First-principles data

Compound & Symmetry & Case & Method & Remark & Result \\
\hline
clean Cu$_2$O(111) slab & - & surface Cu atom (bonded to H and O, and to Si of the adsorbate; 0.6 Å below the adsorbate-free surface's top heavy atom) beside reacted SiH4 (split into SiH3 (on Cu and O) and H (on Cu)), at a coverage of 0.81/nm² & r²SCAN+rVV10 & another termination may be more stable; the surface is metastable, as it has a lower form; includes a rearrangement of the slab; other products may be lower & r(Cu-H) 1.59 angstrom; r(Cu-O) 1.92 angstrom; Cu–Si bond length to the adsorbate 2.52 angstrom \\
clean GaAs(110) surface under −1.5% in-plane strain & - & reaction PH3(g) → PH2* + H* (dissociative adsorption; PH2 goes to the Ga atom and H to the As atom) at two bonded surface atoms (bare Ga and bare As), 1.31 nm² surface cell & r²SCAN+rVV10 & this method missed its lab check on barriers & E$_a$ (relative to the adsorbed state) 1.43 eV; transition-state energy relative to the separated reactants 0.61 eV; reverse activation energy 1.13 eV \\
Al$_3$Ru$_2$ & I4/mmm, tetragonal & point defect Au$_{Ru}$, rich limits from the elemental reference phases or the onset of spontaneous vacancy formation, neglecting secondary compound phases & optB86b-vdW on r²SCAN geometries & not checked against measurements & Au impurity formation energy in the Ru-rich limit, referenced to bulk Au 0.62 eV; Au impurity formation energy in the Al-rich limit, referenced to bulk Au -1.06 eV \\
model of the nitrided Si(001)–SiO$_2$ interface & - & Si atom (bonded to 2 O at 1.62 to 1.66 Å and 2 Si at 2.34 Å; bonded to the added O; 1.3 Å into the Si from the interface) at a regular Si-Si bond with added O (charge 0; 1.1 Å into the Si from the interface) in a stack & r²SCAN ΔSCF on HSE06 geometries & atoms' shifts narrowly missed their lab check; one small model of the interface; the frozen core made Si's shifts 12% too large in test molecules & ΔBE(Si 2p) vs. the interior mean of defect-free Si 1.79 eV \\
hexagonal La2O3 & P-3m1 & N on O's site next to Si on La's site, charge +2, at a 4-fold site of O, C1 symmetry & HSE06 at r²SCAN's lattice & - & interatomic distance d_Si–O from the defect Si, averaged over 3 adjacent O atoms 1.662 angstrom; nitrogen–oxygen bond distance in the defect center 1.501 angstrom \\
α-cristobalite SiO$_2$(101) surface with 4.9 single silanol groups/nm² & - & reaction O-WF3(OH)2* + H2O → O-WF2(OH)3* + HF (co-reactant's ligand exchange; following O-H* + WF6 → O-WF5* + HF and then O-WF5* + H2O → O-WF4(OH)* + HF and then O-WF4(OH)* + H2O → O-WF3(OH)2* + HF; the grafted W is bonded to one O of the surface), 1.63 nm² supercell & r²SCAN+rVV10 & this method missed its lab check on barriers; a higher saddle may lie on the way & forward barrier from the adsorbed state 1.04 eV; transition-state energy relative to the separated reactants 0.20 eV; reverse activation energy relative to the adsorbed products 0.42 eV; largest energy rise from any state to any later state along the reaction coordinate, including product desorption 1.23 eV \\
Ge$_4$SeS$_3$ & P-1, triclinic & point defect Sb$_{Se}$, alloy with ordered site occupancies & r²SCAN+rVV10 with HSE06 band edges & a charge may not be stable; this method missed its lab check & trap level E$_t$ − E$_v$ (+1/0) 0.20 eV; trap depth E$_c$ − E$_t$ (+1/0) 1.41 eV; trap level E$_t$ − E$_v$ (0/-1) 0.29 eV; trap depth E$_c$ − E$_t$ (0/-1) 1.32 eV \\
WC & P-6m2 & WC-type structure, in biaxial tension in (10-10), equal strains in the plane, free along its normal & DFT-r2SCAN & - & separation of the tungsten–carbon neighbours most extended by the load when biaxially strained by 0% 2.199 angstrom; separation of the tungsten–carbon neighbours most extended by the load when biaxially strained by 0.8% 2.211 angstrom; separation of the tungsten–carbon neighbours most extended by the load when biaxially strained by 2% 2.231 angstrom; separation of the tungsten–carbon neighbours most extended by the load when biaxially strained by 4% 2.265 angstrom; separation of the tungsten–carbon neighbours most extended by the load when biaxially strained by 6% 2.301 angstrom; separation of the tungsten–carbon neighbours most extended by the load when biaxially strained by 8% 2.339 angstrom \\
(2×1)-reconstructed Ge(100) surface with each dimer atom capped by a single Br & - & etch step (*Ge)GeBr3 + HCl(g) → *GeH + GeBr3Cl(g) (HCl breaking the last Ge-Ge back bond; once the site has reacted with 2 Br2), 1.28 nm² surface cell & RPBE//r²SCAN+rVV10 & not checked against measurements; includes the strain of a crowded layer; may include the relief of strain in an etched pit; other bonds change too & reaction energy ΔE$_r$ (free reactants → free products) -3.80 eV; relative energy of the adsorbed product state (separated reactants = 0) -3.66 eV; E$_{des}$ of the gaseous product -0.13 eV \\
Ta(110) with a terrace Cl density of 0.8 per nm² & - & etch step *Ta + *Cl → TaCl(g) (the Ta is an adatom, and takes Cl from the terrace), 1.23 nm² surface cell & rev-vdW-DF2//r²SCAN+rVV10 & not checked against measurements; a higher saddle may lie on the way & reverse activation energy from the adsorbed products 0.24 eV \\
migration of the F atom deeper into ZrSi$_2$ at its Si-terminated (021) surface & - & b > a > c, F at 1.6 atoms per nm², from the best surface site into the best site within the top 2.58 Å & rev-vdW-DF2 & not checked against measurements & zero-point-exclusive overall barrier height 2.84 eV; ZPE correction to E$_a$ -0.01 eV; kinetic prefactor (300 °C) 3.5e+12 s⁻¹ \\
amorphous solid Ti$_{60}$W$_{15}$N$_{25}$ & - & quenched from the melt & LDA on PBEsol geometries & a learned potential made the glass & N(E$_F$) 0.80 states/(eV atom) \\
polar Pca2₁ phase of HfO$_2$ with 6.25 cat.% Y and 6.25 cat.% V & - & zero external stress, one special quasi-random Hf$_{28}$Y$_2$V$_2$O$_{64}$ cell, domain-wall-free switching with interchange of the spacer and polar layers & r²SCAN+rVV10 & this method missed its lab check; another path to the same state is lower; real films switch at far lower fields & intrinsic coercive field for forward switching, from the steepest slope of the energy path 11.2 MV/cm; backward intrinsic coercive field (maximum-slope estimate from the switching path) 11.1 MV/cm \\
near-interfacial V_O defect with one Cl atom added, a-SiO$_2$ on a-InGaZnO$_4$ & - & depth in a-SiO$_2$ = 5.6 Å, relative to interface 1 & DFT-HSE06 & one site in one model & total spin magnetisation in charge state +1 0.00 μB; distance from the Cl atom to its nearest bonded neighbor, Si, in the +1 charge state 2.005 angstrom; atomic charge of Cl in the intrinsic atomic orbital basis, charge state +1 -0.26 e \\
reaction Al(N(CH3)2)3* → Al(N(CH3)2)2* + N(CH3)2* on Al/Cu-terminated θ-CuAl2(101) & - & - & RPBE//rev-vdW-DF2 & - & forward activation barrier from the adsorbed reactant 0.38 eV; E$_{TS}$ relative to the gas-phase reactant -0.33 eV \\
metathesis reaction In(CH$_3$)$_3$ + GeH$_4$ → InH(CH$_3$)$_2$ + GeH$_3$CH$_3$ in the gas phase & - & - & transition-state theory with Eckart tunneling on PW6B95-D3(BJ)//ωB97X-D3(BJ) & not checked against measurements & log10 k at 100 °C (high-pressure limit, k in cm³ molecule⁻¹ s⁻¹) -33.8; log10 k at 200 °C (high-pressure limit, k in cm³ molecule⁻¹ s⁻¹) -29.6; log10 k at 300 °C (high-pressure limit, k in cm³ molecule⁻¹ s⁻¹) -26.8; log10 k at 400 °C (high-pressure limit, k in cm³ molecule⁻¹ s⁻¹) -24.8 \\
aqueous-phase reaction between NH$_2$OH and SiH$_3$(GeH$_3$) forming GeH$_2$(ONH$_2$)(SiH$_3$) and H$_2$ & - & un-ionized molecules at 1 M in pure water, without explicit solvation & DLPNO-CCSD(T)/CBS//B3LYP-D4 plus ωB97M-V/SMD solvation & checked against only a few measurements & reaction free energy at 25 °C 14.9 kJ/mol \\
gas-phase protolysis TaH3Cp2 + HCOOH → TaH2(HCOO)Cp2 + H2 & - & - & transition-state theory with Eckart tunneling on ωB97M-V//ωB97X-D3(BJ) & this method missed its lab check on rates & base-10 logarithm of the high-pressure-limit probability of reaction per collision at 100 °C -18.5; base-10 logarithm of the high-pressure-limit probability of reaction per collision at 200 °C -15.7; base-10 logarithm of the high-pressure-limit probability of reaction per collision at 300 °C -13.8; base-10 logarithm of the high-pressure-limit probability of reaction per collision at 400 °C -12.5 \\
aqueous-phase reaction between S(O)$_2$(OH)(OOH) and SiH$_2$(OH)(AsH$_2$) forming H$_2$SO$_4$ and SiH$_2$(OH)(OAsH$_2$) & - & un-ionized molecules at 1 M in pure water, without explicit solvation & DLPNO-CCSD(T)/CBS//B3LYP-D4 plus ωB97M-V/SMD solvation & checked against only a few measurements & reaction free energy at 25 °C -412.5 kJ/mol \\
single Co adatom on the Cu_0.75Ir_0.25 top layer of Cu(100) & - & - & r²SCAN+rVV10 & not checked against measurements; the adatom is partly embedded, or the surface buckles under it; probably depends on the cell's size; the added element's arrangement is assumed & exchange diffusion barrier with a surface atom 0.670 eV \\
gas-phase dissociative ionization e⁻ + Sc(NH2)(OiPr)2 → Sc(NH2)(OiPr)⁺ + OiPr + 2 e⁻ & - & - & PBE0-D3(BJ)//ωB97X-D3(BJ) & not checked against measurements & thermodynamic threshold (T = 0 K) 10.48 eV \\
surface reaction CH$_3$CH$_2$I_ads → C$_2$H$_5$_ads + I_ads on Ir(111) with 2.9 × 10¹⁴ cm⁻² of preadsorbed PF$_3$ & - & surface cell area 1.03 nm² & RPBE//rev-vdW-DF2 & any barrier to entering the layer is left out & E$_{TS}$ relative to the gas-phase reactant 0.76 eV \\
Sn-doped polar orthorhombic ZrO$_2$ (Pca2₁) with Sn on 6.25% of cation sites & - & film constrained in plane to the (111) net of the polar phase, biaxially strained by 0%, own lowest-energy orientation, alloy modeled by one Zr$_{30}$Sn$_2$O$_{64}$ SQS & DFT-PBEsol & not checked against measurements & shortest cell edge in the pseudocubic setting 5.045 angstrom; intermediate-length cell edge in the pseudocubic setting 5.070 angstrom; longest pseudocubic lattice parameter 5.266 angstrom \\
SiH$_2$I$_2$(ads) → SiH$_2$I(ads) + I(ads) on Si-terminated NiSi$_2$(111), PF$_3$-precovered at 1.7 nm⁻² & - & surface cell area 1.15 nm² & RPBE//rev-vdW-DF2 & only an estimate, as no saddle converged; it binds differently on the clean surface & ΔΔE_TS (covered − clean, each vs. gas phase) -0.07 eV \\
aluminium arsenide & - & point defect v$_{Al}$, net magnetization 1 μB (q = -2), 0 μB (q = -3) & DFT-HSE06 & - & ΔQ in the one-dimensional configuration coordinate diagram (-2/-3) 3.38 amu^½ Å; largest atomic displacement between the -2 and -3 charge states 0.29 angstrom \\
product complex of the gas-phase ligand exchange Ti(N(CH3)2)2Cl2 + Si2H6 → TiH(N(CH3)2)Cl2 + CH3N(CH3)SiH2SiH3 & - & S = 0 & ωB97X-D3(BJ) & - & Ti–N distance (bond broken in the reaction) 2.33 angstrom; bond order (Mayer) of the Ti–N bond broken on going from reactants to products 0.32; Si–H distance (bond broken in the reaction) 2.99 angstrom; bond order (Mayer) of the Si–H bond broken on going from reactants to products 0.00; Ti–H separation for the bond created by the reaction 1.68 angstrom; Mayer bond order of the Ti–H bond formed in the reaction 0.87 \\
gas-phase ion-pair formation e⁻ + GeMe3(iPr) → GeMe3⁻ + iPr⁺ + e⁻ & - & - & CCSD(T)//ωB97X-D3(BJ) & not checked against measurements & thermodynamic threshold (T = 0 K) 9.40 eV \\
amorphous-phase GeS$_2$ & - & reaction S-S + HBr → S-Br + H-S of one molecule with one S-S bond, 3 typical bonds, averaged & PBE0-D3(BJ) on r²SCAN+rVV10 geometries & barely checked against measurements; a learned potential made the glass; probably about 0.2 eV too low, to judge by coupled cluster on molecules; many such bonds gave no path; at some sites a higher saddle may lie on the way & relative TS energy ΔE$_{TS}$ (w.r.t. the gas-phase reactant and guest-free glass) 1.39 eV; E$_a$ (from the molecule's lowest state next to the bond) 1.78 eV \\
Si$_3$Ge:Bi (P-4m2, [Bi] = 3.8×10²⁰ cm⁻³, 1.04% of Si sites) & - & ordered alloy host, neutral dopants in a periodic supercell, site with 2 Si and 2 Ge neighbors, lattice fixed at undoped r2SCAN values, C$_{2v}$ site, without spin-orbit coupling & HSE06 on r²SCAN geometries & not checked against measurements; another form is close in energy, and other methods may prefer it & energy of the conduction valley at 0.33 of the way from Γ to Z relative to the band edge in the undoped host 0.180 eV; change on doping of the conduction-band valley energy at 0.33 from Γ to Z relative to E$_C$ -0.019 eV \\
a free-standing (001) film of 6 cation layers cut from polar orthorhombic (Pca21) ZrO2 & - & polar axis c, 1×2 cell, with 2 × (OH⁻ added on the positive face and H⁺ added on the negative face), doped with 2 Gd for Zr and 1 O vacancy per 53 Å² cell, dopants in the outermost cation layer at the polarization's positive face & r²SCAN+rVV10 & this method missed its lab check; includes a lasting rearrangement of the host; the doped film is only metastable with the dopants in the middle; includes a rearrangement of a face with the dopants in the middle & dopant segregation energy relative to the middle of the slab (negative = favorable) -0.244 eV per Gd \\
non-crystalline In–Ga–Zn oxide with [In]:[Ga]:[Zn] = 1:4:1 & - & O atom (bonded to 3 Ga; 2.87 Å from the defect) at an O vacancy (charge +2; the missing O was bonded to 3 Ga; nearest metals Ga at 2.4 Å, Ga at 2.7 Å, Ga at 2.9 Å, Ga at 3.3 Å and Ga at 3.5 Å) & HSE06 on r²SCAN geometries & such values missed their lab check; a learned potential made the glass & nuclear quadrupole coupling constant C_Q of ¹⁷O 4.71 MHz \\
a-GaZnO (Ga:Zn = 1:2) & - & Zn atom (neighbours O at 1.90, 1.95 and 2.06 Å; H at 1.66 Å; nearest metal Zn at 2.92 Å; 1.66 Å from the defect) at interstitial H (charge -1; as H on metal; nearest metals Zn at 1.7 Å, Ga at 1.7 Å, Zn at 2.7 Å, Zn at 3.0 Å and Zn at 3.1 Å) & HSE06 on r²SCAN geometries & such values missed their lab check; a learned potential made the glass; usually not the lowest form at this charge; the sign means little, as η is near 1 & ⁶⁷Zn quadrupole coupling C_Q (eQV_zz/h) 16.5 MHz; EFG tensor asymmetry 0.98 \\